## Ca3Zn3Te2O12 (space group Ia-3d)
r²SCAN results
∂Eg/∂p: 44.5 meV/GPa
calculated derivative of the band gap with respect to ln V: -5.36 eV
calculated change in the smallest direct energy gap per unit volumetric strain: -5.36 eV
bulk modulus −V(∂P/∂V): 121 GPa

## PbS3 (space group P21/m)
r²SCAN+rVV10 results
∂Eg/∂p: -156 meV/GPa
calculated derivative of the band gap with respect to ln V: 2.73 eV
calculated change in the smallest direct energy gap per unit volumetric strain: 2.70 eV
bulk modulus −V(∂P/∂V): 17.5 GPa